{"compound": "SrMgIrO₆(112̄0) slab", "space_group": "#149", "system": "film thickness 10.4 Å", "method": "rMS-RPBEl", "VBM depth below vacuum [eV]": 4.9}
{"compound": "Ge₈S₃Se₄Te", "space_group": "#6", "system": "neutral V_S (site 2 of 3), 32-atom simulation cell, with respect to the elemental phases", "method": "HSE06 hybrid DFT", "remark": "doubtful: it includes the strain energy of another functional's geometry", "formation energy E_f [eV]": 2.2}
{"compound": "Y₅Rh₂Pt", "space_group": "#69", "system": "neutral Yᵢ, 32-atom simulation cell, with respect to the elemental phases", "method": "r2SCAN+rVV10", "formation energy E_f [eV]": 2.6}
{"compound": "In₄AlN₂As₃(112̄0) slab", "space_group": "#160", "system": "film thickness 3.9 Å", "method": "HSE06 hybrid DFT", "VBM depth below vacuum [eV]": 5.7}
{"compound": "Ba₃Zn₄Ga₂", "space_group": "#12", "system": "neutral Ga_Zn (next to 2 Ga and 1 Zn), 27-atom simulation cell, with respect to the elemental phases", "method": "DFT (PBEsol)", "formation energy E_f [eV]": -0.6}
{"compound": "BeGeN2", "space_group": "I-42d", "system": "(110) surface, 5.9 Å film", "method": "r2SCAN meta-GGA", "VBM depth below vacuum [eV]": 6.2}
{"compound": "LaCu3Ge2", "space_group": "P63/mmc", "system": "(10-10) surface, 10.6 Å film", "method": "DFT-LDA", "theoretical energy band gap [eV]": 0.0}
{"compound": "V₅RuSi₂", "space_group": "#115", "system": "Ge_Si, site fraction 1/8", "method": "MS1", "remark": "doubtful: it includes the strain energy of another functional's geometry", "energy of substitution [eV]": 0.2}